Simulation summary

At the PBEsol level, substitutional P on the O site (P_O) (2-fold site) in sanmartinite (ZnWO4) (on 1 of 16 sublattice sites) shows a computed HOMO-LUMO gap of 0.507 eV.

According to HSE03, a neutral Ge interstitial in Mg2TiGeO6 (space group R3) (40-atom cell) has a computed HOMO-LUMO gap of 2.583 eV.

At the LDA level, neutral Ga on the Sb site (Ga_Sb) in CuAu-ordered Ga2AsSb (space group #115) (32-atom supercell at +2.4% (001) epitaxial strain) shows a computed HOMO-LUMO gap of 0.000 eV.

At the PBE level, chalcopyrite AgInSe2 (space group #122) shows a computed HOMO-LUMO gap of 0.020 eV.

According to PBE, a neutral Hg vacancy in CdHgSTe (space group P3m1) (36-atom cell) has a computed HOMO-LUMO gap of 0.000 eV.

According to HSE06, neutral W on the Mo site (W_Mo) (site 2 of 3) in trigonal WMo3S4Te4 (space group #156) (supercell of 36 atoms) has a computed HOMO-LUMO gap of 0.049 eV.

At the HSEsol level, substitutional La on the Ba site (La_Ba) in rhombohedral BaSrCuO2Br (space group #160) (on 1 of 4 sublattice sites) shows a computed HOMO-LUMO gap of 0.000 eV.

At the MS2 level, substitutional Sn on the In site (Sn_In) (4-fold site) in trigonal In2CS (space group #156) (with 25% tin and +1% equibiaxial strain parallel to (0001) in the ordered crystal's frame) (remark: doubtful: the moment doesn't fit the electron count, so bands are partly filled on this k-mesh) shows a computed HOMO-LUMO gap of 0.000 eV.

According to PBE+D3(BJ), a neutral Se vacancy (site 4 of 4) in Sn3S2Se4 (space group P3m1) (36-atom cell) has a computed HOMO-LUMO gap of 0.177 eV.

According to PBEsol, neutral Ni on the Zr site (Ni_Zr) in cubic zirconium nickel antimonide Zr3Ni3Sb4 (space group #220) (supercell of 40 atoms) (remark: doubtful: the moment doesn't fit the electron count, so bands are partly filled on this k-mesh) has a computed HOMO-LUMO gap of 0.000 eV.

At the PBEsol+D3(BJ) level, trigonal In2GaP2Sb (space group #156) shows a computed HOMO-LUMO gap of 0.000 eV.

According to LDA, rhombohedral magnesium mercury selenide MgHgSe2 (space group #160) has a computed HOMO-LUMO gap of 0.072 eV.

According to PBEsol, a neutral P vacancy (V_P) (site 3 of 4) in trigonal gallium aluminum phosphide Ga3AlP4 (space group #156) (supercell of 32 atoms) (remark: doubtful: the moment doesn't fit the electron count, so bands are partly filled on this k-mesh) has a computed HOMO-LUMO gap of 0.000 eV.

At the PBEsol level, a neutral Ge vacancy (V_Ge) (site 3 of 5) in orthorhombic Ge7Si (space group #35) (supercell of 32 atoms) shows a computed HOMO-LUMO gap of 0.000 eV.

At the PBE level, substitutional As on the S site (As_S) in vysotskite (PdS) (on 1 of 16 sublattice sites) (remark: doubtful: the moment doesn't fit the electron count, so bands are partly filled on this k-mesh) shows a computed HOMO-LUMO gap of 0.000 eV.

At the GFN1-xTB (tight binding) level, hexagonal-diamond Ge (biaxially strained by +2.4% in the (0001) plane) shows a computed HOMO-LUMO gap of 0.000 eV.